crystal; system; theory; remark; result
gaseous ZrCl2(OH)2; name: dichlorodihydroxozirconium; ωB97X-D3(BJ); -; "zero-point energy correction 0.742 eV; lowest harmonic vibrational frequency 98 cm⁻¹; harmonic wavenumber of the highest-frequency mode 4007 cm⁻¹"
amorphous In-Zn-O with In:Zn = 1:3; "Zn atom (bonded to 4 O; 2.35 Å from the defect) at interstitial H (charge -1; as a hydroxyl; nearest metals Zn at 2.3 Å, Zn at 2.3 Å, Zn at 2.4 Å, Zn at 2.5 Å and Zn at 2.7 Å)"; HSE06 on r2SCAN geometries; "such values missed their lab check; a learned potential made the glass; it may ionize in a larger cell; metals trap two of the electrons, and in HSE06 such forms are almost never as stable as charge +1; includes a lasting rearrangement of the glass; the sign means little, as η is near 1"; ⁶⁷Zn quadrupolar coupling constant C_Q -16.7 MHz
amorphous In-Ga-Zn oxide (In:Ga:Zn = 1:2:1); "O atom (neighbours Ga at 1.84 Å (which has 5 O), Ga at 1.89 Å (5 O), In at 2.13 Å (6 O); 2.68 Å from the defect) at an O vacancy holding two H (charge 0; as two H on metals; the missing O was bonded to 1 Ga and 3 Zn; nearest metals Zn at 1.7 Å, Zn at 1.9 Å, Zn at 1.9 Å, Ga at 2.4 Å and In at 3.5 Å)"; LAK on r2SCAN geometries; "such values missed their lab check; a learned potential made the glass; includes a lasting rearrangement of the glass"; "oxygen-17 quadrupolar coupling C_Q 3.49 MHz; ηQ 0.82"
HF on AlN(0001) carrying F at a 3:4 ratio to the top Al atoms; adsorbed as the whole molecule, 1.00 per square nanometre; rev-vdW-DF2//r2SCAN+rVV10; "not checked against measurements; partly dissociated, with a bond stretched by over 18%; the slab has an unscreened polarization field; a bond of the surface opens"; electronic adsorption energy ΔE_ads, exothermic negative -1.41 eV
Hf0.5Zr0.5O2 in the polar orthorhombic Pca2_1 structure with Y replacing 6.25% and Ce replacing 3.12% of the cations, charge-balanced by vacancies on 1.56% of the O sites; zero stress, single Zr15Hf14Y2CeO63 SQS, single domain, axis 1 ∥ long axis, axis 3 ∥ P (fluorite reference); r2SCAN+rVV10; not checked against measurements; "C44 84 GPa; C55 81 GPa; C66 113 GPa"
thermal ALD of Mo on Mo(110) from Mo(PhMe)2, then CH3CH2I, then H2; doses: 10 Pa for 2 s then 100 Pa for 10 s then 100 Pa for 10 s, with 5 s purges; a mean-field microkinetic model on optB88-vdW//rev-vdW-DF2 (worse than guessing on published processes); "this model missed its lab check; the model has no sink for the precursor's carbon, so any that stays limits growth; no growth of Mo, with solid C favoured; that may be false, as this functional puts deposition too far uphill"; "net Mo atom uptake per ALD cycle at 300 °C 0.00 atoms/nm²; net Mo atom uptake per ALD cycle at 400 °C 0.00 atoms/nm²"
wet-etch step in which aqueous F⁻ breaks the Si-N bond of the SiCN cluster model Si(CH3)(NH2)2-NHSiH3; associative pathway, 3 additional explicit waters, etchant concentration 1 mol/L; PBE0-D3(BJ)/SMD//B3LYP-D4; this method missed its lab check; "Gibbs energy change ΔG for forming the prereaction complex from the separated reactants at 25 °C 19.2 kJ/mol; Gibbs energy of activation Δ‡G for TS1 measured from the isolated reactants (formation of the Si-F bond, 25 °C) 71.1 kJ/mol; ΔG for forming the first intermediate, an adduct, from the separate reactants at 25 °C 58.8 kJ/mol; TS2 free energy referenced to the free reactants (H-transfer step, T = 25 °C) 84.0 kJ/mol; relative Gibbs energy of the adduct INT2 (25 °C, separated reactants as zero) 80.3 kJ/mol; Gibbs free energy of the product complex relative to the separated reactants at 25 °C 53.3 kJ/mol"
appearance of F⁺ from gaseous CF2BrCF2Br under electron impact (co-products: CF2BrCFBr + 2 e⁻); parent molecule: 1,2-dibromotetrafluoroethane; r2SCAN-D4//ωB97X-D3(BJ); -; 0 K thermochemical threshold energy 22.25 eV
reaction Al(Me-amd)(CH3)2* → Al(Me-amd)(CH3)* + CH3* on Al-terminated RuAl(100); Me-amd: N,N'-dimethylacetamidinate; r2SCAN+rVV10//rev-vdW-DF2; this method puts whole depositions too far uphill; surface reaction energy ΔE, each adsorbate in its own cell 0.48 eV
gas-phase reaction As(OiPr)3 + H2O → As(OH)(OiPr)2 + iPrOH; -; transition-state theory on r2SCAN-D4//PBE0-D3(BJ); "not checked against measurements; the barrier from the reactants' complex may be much higher"; "log10 of the reaction frequency per molecule (s⁻¹) in 100 Pa of co-reactant at 200 °C -7.5; log10 of the reaction frequency per molecule (s⁻¹) in 100 Pa of co-reactant at 300 °C -5.9; log10 of the reaction frequency per molecule (s⁻¹) in 100 Pa of co-reactant at 400 °C -4.7"
a-SiO2 (4.1 OH/nm²); "reaction [C5H13O2Si]* + Mo(CO)6 → [C5H13O2Si]Mo(CO)5* + CO at a full inhibitor layer of trimethoxy(propyl)silane (bound by Si(nPr)(OMe)3 + H* → SiC5H13O2* + CH4O; 2.8 per nm²), less one molecule per cell,, 1.45 nm² periodic slab, gas held at 10 Pa"; transition-state theory on HSE06-D3(BJ)//r2SCAN+rVV10; "not checked against measurements; one patch of a glass that a learned potential made; the slab has a lower form; with estimated vibrations"; "log10 of the net turnover frequency in s⁻¹ at 150 °C, neglecting competing reactions -12.9; log10 of the net turnover frequency in s⁻¹ at 250 °C, neglecting competing reactions -10.6; log10 of the net turnover frequency in s⁻¹ at 350 °C, neglecting competing reactions -9.0"
amorphous In-Ga-O with In:Ga = 1:2; "O atom (of a hydroxyl; neighbours In at 2.13 Å (which has 6 O), In at 2.19 Å (5 O), In at 2.30 Å (6 O); H at 1.000 Å; 1.0 Å from the defect) at interstitial H (charge +1; as a hydroxyl; nearest metals Ga at 2.5 Å, In at 2.6 Å, In at 2.6 Å, In at 2.9 Å and In at 2.9 Å)"; r2SCAN ΔSCF; "a learned potential made the glass; includes a lasting rearrangement of the glass; without the cell's charged background, about 0.2 eV higher per unit of positive charge"; O 1s XPS binding energy shift vs. the mean over O atoms in the defect-free film 1.09 eV
c-indium sesquioxide; N_i, global-minimum configuration found for each charge state; r²SCAN; "the supercell may bias an open shell's anisotropy; not checked against measurements"; "lowest (most negative or least positive) strain derivative of the formation energy among defect orientations, (001) biaxial tension, charge state +1, Fermi level at the valence band maximum -130 meV/%; largest (most positive) strain derivative of the formation energy among defect orientations, (001) biaxial tension, charge state +1, Fermi level at the valence band maximum -87 meV/%; strain derivative of the defect formation energy for uniaxial stress along [110] (tensile strain positive), charge state +1, EF at the VBM, minimum over defect orientations -87 meV/%; maximum strain derivative of the defect formation energy over orientations, uniaxial tension along [110], charge state +1, Fermi level at the VBM -1 meV/%"
reaction RuCp2* → Ru(Cp)* + (Cp)* on Ru(0001) precovered with 1.9 (Cp) per nm²; surface cell area 1.59 nm²; harmonic transition-state theory on optB88-vdW//rev-vdW-DF2; "the same calculation in rev-vdW-DF2 missed its lab check on clean surfaces' barriers; DFT didn't follow the whole path; may be too fast, as any rise to the separated fragments isn't counted"; "log₁₀ of the forward rate constant kf (s⁻¹) at 200 °C -2.4; log₁₀ of the forward rate constant kf (s⁻¹) at 300 °C 0.2; log₁₀ of the forward rate constant kf (s⁻¹) at 400 °C 2.0; log10(sr) at 300 °C, with sr the reactive sticking coefficient without blocking by the layer -9.5"
amorphous In-Zn-O with In:Zn = 1:5; In atom (bonded to 5 O at 2.13 to 2.30 Å), melt-quench model no. 2, without defects; r2SCAN with semicore states; "such values missed their lab check, which had only other elements; a learned potential made the glass"; quadrupole coupling constant C_Q of ¹¹⁵In 274 MHz
bixbyite scandium(III) oxide; Si_i; r²SCAN; -; "QTAIM charge of the Si atom with the defect in the +4 charge state 3.30 e; QTAIM charge of the Si atom with the defect in the +2 charge state 1.91 e; QTAIM charge of the Si atom with the defect in the 0 charge state 0.75 e; QTAIM charge of the Si atom with the defect in the -1 charge state 0.37 e; QTAIM charge of the Si atom with the defect in the -2 charge state -0.16 e"
the reaction cyclo[CCHCHCHCH]* → cyclo[CCCHCHCH]* + H* on Al/Rh-terminated RhAl(110); -; rev-vdW-DF2; -; "C-H separation at the saddle point for the dissociating bond 1.59 Å; TS imaginary mode frequency with a frozen slab (absolute value) 768 cm⁻¹; net QTAIM charge on the adsorbate in the transition state -1.29 e; ZPVE correction to the forward barrier height -0.14 eV"
the reaction MoH(NH2)Cp2* → Mo(NH2)Cp2* + H* on Mo/N-terminated β-Mo2N(001); -; optB88-vdW//rev-vdW-DF2; this method puts whole depositions too far uphill; surface reaction energy ΔE, each adsorbate in its own cell 0.07 eV
adsorbate-free Rh(111); etch step HF(g) → F (on 3 Rh) + H (on 3 Rh) (HF breaking its H-F bond), 0.99 nm² surface cell; rev-vdW-DF2//r2SCAN+rVV10; "not checked against measurements; its electronic state is in doubt; r2SCAN+rVV10's magnetism here may be an artefact"; "forward activation barrier starting from the adsorbed reactant 0.55 eV; transition state energy with respect to the separated reactants 0.38 eV; reverse barrier 0.71 eV; effective activation energy Ea,eff (largest uphill climb from any state to a later one) 0.55 eV"
amorphous Ga-Zn-O with Ga:Zn = 1:5; O atom (bonded to 1 Ga and 3 Zn at 1.91 to 2.05 Å), melt-quench model no. 1, without defects; HSE06 on r2SCAN geometries; "such values missed their lab check; a learned potential made the glass"; oxygen-17 quadrupolar coupling C_Q 3.17 MHz
perovskite NdGaO3; stress-free, space group Pnma; r2SCAN+rVV10; not checked against measurements; "effective co-ordination number of gallium 6; maximum displacement d_max of Ga from its ideal site 0.00 Å; maximum displacement d_max of O from its ideal site 0.45 Å"
the reactant complex of the gas-phase protolysis BBr3 + CH3OH → BBr2OCH3 + HBr; singlet; ωB97X-D3(BJ); -; "ΔS(298 K, 1 bar) relative to separated reactants -155.1 J/(mol K); Hirshfeld fragment charge (first reactant) -0.37 e"
a-Ta2O5 (4.7 OH/nm²); reaction O-H* + HfCp2Me2 → O-Hf(C5H5)Me2* + CpH (HfCp2Me2 = bis(cyclopentadienyl)dimethylhafnium), 1.27 nm² periodic slab, gas held at 10 Pa; transition-state theory on optB88-vdW//r2SCAN+rVV10; "r2SCAN+rVV10 missed its lab check on sticking probabilities; one patch of a glass that a learned potential made; the slab has a lower form; with estimated vibrations"; "log10 of the net turnover frequency in s⁻¹ at 150 °C, neglecting competing reactions -3.4; log10 of the net turnover frequency in s⁻¹ at 250 °C, neglecting competing reactions -1.9; log10 of the net turnover frequency in s⁻¹ at 350 °C, neglecting competing reactions -2.0; log10 of the net turnover frequency in s⁻¹ at 450 °C, neglecting competing reactions -2.0"
amorphous InGaZnO4; "O atom (bonded to 2 In, 1 Ga and 1 Zn; 3.77 Å from the defect) at an O vacancy holding one H (charge +1; as H on metal; the missing O was bonded to 1 In, 1 Ga and 1 Zn; nearest metals In at 1.9 Å, Ga at 2.3 Å, Zn at 2.4 Å, In at 2.8 Å and In at 3.4 Å)"; r²SCAN; "such values missed their lab check; a learned potential made the glass"; "oxygen-17 quadrupolar coupling C_Q -2.00 MHz; ηQ 0.77"
otherwise H-covered Si(001) with a (2×1) reconstruction; reaction GeCl4(g) → GeCl3* + Cl* (dissociative adsorption) at the two atoms of one dimer (bare Ge and bare Ge), 2.36 nm² surface cell; r2SCAN+rVV10; -; "ZPE contribution to the surface reaction barrier Ea, referenced to the adsorbed reactant -0.01 eV; zero-point energy correction to the transition-state energy relative to the separated reactants 0.00 eV; zero-point vibrational contribution to ΔE_ads in the pre-reaction state 0.01 eV; ZPE correction to the reaction energy, separated reactants → product 0.02 eV"
C15 Al2Y; at the r2SCAN equilibrium geometry; r2SCAN+SOC + Boltzmann transport with a constant mean free path; not checked against measurements; "orbital contribution to the transverse MR ratio (3-axis avg., B·λ = 100 T·nm) 2.0 %; orbital contribution to the transverse MR ratio (3-axis avg., B·λ = 1000 T·nm) 50 %; orbital LMR at B × MFP = 100 T nm (mean of three axes) 1.2 %; orbital LMR at B × MFP = 1000 T nm (mean of three axes) 20 %"
amorphous In-Ga-Zn oxide (In:Ga:Zn = 5:1:6); "O atom (bonded to 1 In, 1 Ga and 1 Zn; 3.07 Å from the defect) at an O vacancy (charge 0; the missing O was bonded to 1 In, 1 Ga and 2 Zn; nearest metals Ga at 1.7 Å, In at 1.8 Å, Zn at 1.9 Å, Zn at 2.8 Å and Zn at 2.9 Å)"; r²SCAN; "such values missed their lab check; a learned potential made the glass"; "oxygen-17 quadrupolar coupling C_Q 4.51 MHz; ηQ 0.21"
non-crystalline TiO2; reaction Ti-O + HF → Ti-F + H-O of one molecule with one Ti-O bond, at one 1.79 Å bond picked for a low product, with the attacked Ti bonded to 5 O, and the leaving O to 2 Ti at an angle of 138° to the bond, before the molecule comes; r2SCAN+rVV10; a learned potential made the glass; "Bader effective charge of the Ti being attacked 2.27 e; net Bader charge on the departing O -1.07 e"
gaseous WH2F3; name: trifluorodihydridotungsten; ωB97M-V//ωB97X-D3(BJ); "not checked against measurements; a ground state's spin is unsure; spin-contaminated"; "adiabatic electron affinity 2.23 eV; E(neutral) − E(anion) at the anion's equilibrium geometry 2.57 eV"
the reaction CF3C(O)2CHC(O)CF2O* → CF3C(O)2CHC(O)CFO* + F* on Cu(111); -; harmonic transition-state theory on rev-vdW-DF2; "this method missed its lab check on barriers; the saddle is mainly another motion than the bond's breaking"; "log₁₀ of the forward rate constant kf (s⁻¹) at 200 °C 10.2; log₁₀ of the forward rate constant kf (s⁻¹) at 300 °C 10.6; log₁₀ of the forward rate constant kf (s⁻¹) at 400 °C 10.9; log10 of the reverse rate coefficient in s⁻¹ per surface site at 300 °C, for unit coverages of the reacting species 4.3"
polycrystalline C54 TiSi2 interconnect line with a 1 nm nonconducting liner; depth-to-width ratio 2, at 295 K, specularity p = 0, grain length equal to conductor width; r2SCAN + a Boltzmann-Landauer line model; "not checked against measurements; some of the line model's inputs missed their lab checks; the comparison may favor copper"; "ratio of line resistance to that of Cu with a 2 nm liner, 10 nm trench 2.90; ratio of line resistance to that of Cu with a 2 nm liner, 20 nm trench 4.19; ratio of line resistance to that of Cu with a 2 nm liner, 50 nm trench 5.31"
amorphous In-Ga-Zn oxide (In:Ga:Zn = 2:1:1); "O atom (neighbours Ga at 1.83 Å (which has 4 O), Zn at 1.94 Å (4 O), In at 2.10 Å (5 O); 3.05 Å from the defect) at an O vacancy (charge +2; the missing O was bonded to 1 In, 2 Ga and 1 Zn; nearest metals Ga at 2.1 Å, Ga at 2.2 Å, In at 2.7 Å, Ga at 3.0 Å and Zn at 3.1 Å)"; LAK on r2SCAN geometries; "such values missed their lab check; a learned potential made the glass; includes a lasting rearrangement of the glass; the sign means little, as η is near 1"; "oxygen-17 quadrupolar coupling C_Q 3.66 MHz; ηQ 0.98"